Simulation summary

With PET-OMAD-S (machine-learned potential), we obtain for Sc$_{2}$Se [I4/mmm] (remark: without LO-TO splitting) a top zone-centre optical mode of 300 cm-1.

Calculations on Ge$_{6}$STe$_{5}$ [C2/m] with MACE-MPA-0 (machine-learned potential) (remark: without LO-TO splitting) yield a top zone-centre optical mode of 186 cm-1.

Calculations on MnCo4Pd [P2/m] with PET-OMat-S (machine-learned potential) (remark: without LO-TO splitting) yield a top zone-centre optical mode of 285 cm-1.

With r2SCAN, we obtain for W8Hg [I4/mmm] (+3.6% uniaxial strain along [001], other dimensions held) (remark: without LO-TO splitting) a top zone-centre optical mode of 205 cm-1.

Calculations on HfZr$_{2}$SnC$_{4}$ [P3m1] with r2SCAN (remark: without LO-TO splitting) yield a top zone-centre optical mode of 678 cm-1.

Calculations on RbCN [Pmmn] with LDA (remark: without LO-TO splitting) yield a top zone-centre optical mode of 2125 cm-1.

Calculations on Ni2Ru3 [R-3m] (on the lattice of Ni2Cu3) with PBEsol (remark: without LO-TO splitting) yield a top zone-centre optical mode of 336 cm-1.

Calculations on B$_{2}$NP [R3m] ((10$\bar{1}$0) plane strained biaxially by +1.5%) with PBEsol (remark: without LO-TO splitting) yield a top zone-centre optical mode of 947 cm-1.